Computed values

According to rev-vdW-DF2, Ge2BiGaTe5 (space group P3m1) (+3% uniaxial strain along [1-100], other dimensions held) has a computed band gap of 0.00 eV.
At the PET-MAD-S 1.6 (machine-learned potential) level, MoTaC2 (space group P4/mmm) (+2% uniaxial strain along [110]) shows a volume of 10.9 Å³/atom.